Simulation summary

S hopping between interstitial positions in RuSi (ruthenium monosilicide) (Pm-3m) was studied in RPBE on rescaled r2SCAN geometries (remark: not checked against measurements; the small cell strains the interstitial, raising its energy; the small cell strains the saddle, raising its energy), where its migration barrier for 3D diffusion without ZPE correction equals 0.98 eV and its Em for 3D diffusion (incl. r2SCAN ZPE) equals 0.97 eV.
Within RPBE on rescaled r2SCAN geometries, S hopping between interstitial positions in W (tungsten) (Im-3m) (remark: not checked against measurements; the barrier differs much at the rougher settings that chose the path) is found to have a migration barrier for 3D diffusion without ZPE correction of 0.19 eV and an Em for 3D diffusion (incl. r2SCAN ZPE) of 0.17 eV.
H hopping between interstitial positions in NbAl3 (niobium trialuminide) (I4/mmm) was studied in RPBE on rescaled r2SCAN geometries (remark: not checked against measurements), where its migration barrier for 3D diffusion without ZPE correction equals 0.95 eV and its Em for 3D diffusion (incl. r2SCAN ZPE) equals 0.94 eV.
Within r²SCAN, S hopping between interstitial positions in Ir-Al compound IrAl (Pm-3m) (remark: not checked against measurements; the real crystal is probably full of vacancies, unlike this ideal one; the small cell strains the interstitial, raising its energy; the small cell strains the saddle, raising its energy) is found to have a migration barrier for 3D diffusion without ZPE correction of 0.76 eV and an activation barrier for 3D migration including zero-point vibrational energy of 0.75 eV.
Cl hopping between interstitial positions in Ru (ruthenium) (P6_3/mmc) was studied in PBEsol on rescaled r2SCAN geometries (remark: not checked against measurements; the small cell strains the interstitial, raising its energy; the small cell strains the saddle, raising its energy), where its migration barrier for 3D diffusion without ZPE correction equals 0.93 eV and its Em for 3D diffusion (incl. r2SCAN ZPE) equals 0.92 eV.
Cl hopping between interstitial positions in AuAl2 (purple plague) (Fm-3m) was studied in r2SCAN+rVV10 on rescaled r2SCAN geometries (remark: not checked against measurements; the barrier differs much at the rougher settings that chose the path; reaching this path from the most stable site may cost more), where its migration barrier for 3D diffusion without ZPE correction equals 0.33 eV and its Em for 3D diffusion (incl. r2SCAN ZPE) equals 0.34 eV.
Within PBEsol on rescaled r2SCAN geometries, O hopping between interstitial positions in Zr (zirconium) (P6_3/mmc) (remark: the same calculation in r2SCAN missed its lab check on diffusivities) is found to have a migration barrier for 3D diffusion without ZPE correction of 1.99 eV and an Em for 3D diffusion (incl. r2SCAN ZPE) of 1.98 eV.
Within r²SCAN, O migration by the interstitial mechanism in Ru2Al3 (I4/mmm) (remark: not checked against measurements) is found to have a migration barrier for 3D diffusion without ZPE correction of 2.47 eV and an activation barrier for 3D migration including zero-point vibrational energy of 2.45 eV.
Within RPBE on rescaled r2SCAN geometries, H migration by the interstitial mechanism in OsAl (Pm-3m) (remark: not checked against measurements) is found to have a migration barrier for 3D diffusion without ZPE correction of 0.24 eV and an Em for 3D diffusion (incl. r2SCAN ZPE) of 0.19 eV.
O hopping between interstitial positions in TiSi (titanium monosilicide) (Pnma) was studied in r2SCAN+rVV10 on rescaled r2SCAN geometries (remark: not checked against measurements), where its migration barrier for 3D diffusion without ZPE correction equals 1.34 eV and its Em for 3D diffusion (incl. r2SCAN ZPE) equals 1.32 eV.
Within r2SCAN+rVV10 on rescaled r2SCAN geometries, B hopping between interstitial positions in TaC (tantalum carbide) (Fm-3m) (remark: not checked against measurements) is found to have a migration barrier for 3D diffusion without ZPE correction of 1.31 eV and an Em for 3D diffusion (incl. r2SCAN ZPE) of 1.30 eV.
Within PBEsol on rescaled r2SCAN geometries, H hopping between interstitial positions in Ti2CN (I4_1/amd) (remark: not checked against measurements) is found to have a migration barrier for 3D diffusion without ZPE correction of 0.42 eV and an Em for 3D diffusion (incl. r2SCAN ZPE) of 0.35 eV.
Within r2SCAN+rVV10 on rescaled r2SCAN geometries, Ar hopping between interstitial positions in NiAl (nickel monoaluminide) (Pm-3m) (remark: not checked against measurements; the small cell strains the interstitial, raising its energy; the small cell strains the saddle, raising its energy) is found to have a migration barrier for 3D diffusion without ZPE correction of 0.18 eV and an Em for 3D diffusion (incl. r2SCAN ZPE) of 0.16 eV.
Cl hopping between interstitial positions in Mo-Al compound Mo3Al (Pm-3n) was studied in PBEsol on rescaled r2SCAN geometries (remark: not checked against measurements), where its migration barrier for 3D diffusion without ZPE correction equals 0.35 eV and its Em for 3D diffusion (incl. r2SCAN ZPE) equals 0.34 eV.
Within RPBE, Cl migration by the interstitial mechanism in Ni (Fm-3m) (ferromagnetic) (remark: not checked against measurements) is found to have a migration barrier for 3D diffusion without ZPE correction of 0.46 eV and an activation barrier for 3D migration including zero-point vibrational energy of 0.45 eV.
P migration by the interstitial mechanism in RuAl (Pm-3m) was studied in r²SCAN (remark: not checked against measurements), where its migration barrier for 3D diffusion without ZPE correction equals 0.36 eV and its activation barrier for 3D migration including zero-point vibrational energy equals 0.32 eV.